Calculated properties

When V6PdPt (space group P-4m2, no. 115) (superlattice, 2/2 stacking) is calculated with PET-OMAD-S (machine-learned potential), the cell volume per atom is 13.4 Å^3/atom.
When Os2MnCoSn8 (space group P4212, no. 90) (superlattice, 2/2 stacking) is calculated with DFT (PBEsol), the cell volume per atom is 19.0 Å^3/atom.
When TaMoMnGe (space group F-43m, no. 216) is calculated with PET-OMat-S (machine-learned potential), the cell volume per atom is 15.0 Å^3/atom.
We ran DFT (PBEsol) on Ag2AlGaS4 (space group P3m1, no. 156) (superlattice, 1/1 stacking) and found that its cell volume per atom is 18.1 Å^3/atom.
When Ba2Ir3Pt (space group R-3m, no. 166) is calculated with DFT (PBEsol), the cell volume per atom is 19.8 Å^3/atom.
When SrMg2SnGe (space group P4/mmm, no. 123) (superlattice, 2/2 stacking) is calculated with DFT (r2SCAN), the cell volume per atom is 25.6 Å^3/atom.
We ran hybrid DFT (HSE06) on Ca2GeSiN4 (space group I-4, no. 82) and found that its cell volume per atom is 12.6 Å^3/atom.
When Mn2C (space group I4/mcm, no. 140) is calculated with DFT (PBEsol), the cell volume per atom is 8.3 Å^3/atom.